Computed values

Q: What does r²SCAN give for InGa$_2$AlAs$_4$ (C2)?
A: The hole mass (harmonic mean over directions) is 0.151 m_e and the energy of mixing from In3AlAs4 and Ga3AlAs4 in the I-42m structure is 8.100 meV/atom.

Task: estimate the r2SCAN+D3(BJ) result for AlGaGe$_2$Se$_2$ (P2/m).
Answer: hole mass (harmonic mean over directions) 0.195 m_e, shear modulus (Hill average) 23.17 GPa, Young's modulus (Hill average) 57.52 GPa, energy of mixing from GaGeSe and AlGeSe in the R-3m structure -3.526 meV/atom and Poisson's ratio (Hill average) 0.241

Task: estimate the r²SCAN result for Fr2GeAs2 (Ibam).
Answer: hole mass (harmonic mean over directions) 0.942 m_e

Q: What does mBJ give for Pb$_3$Se$_2$S (Cmcm)?
A: The hole mass (harmonic mean over directions) is 0.141 m_e.